| crystal | case | functional | energy of the quartet relative to the sextet [kJ/mol] |
|---|---|---|---|
| gaseous Mn(thd)2 | thd: 2,2,6,6-tetramethyl-3,5-heptanedionato | PBE0-D3(BJ) | 85.7 |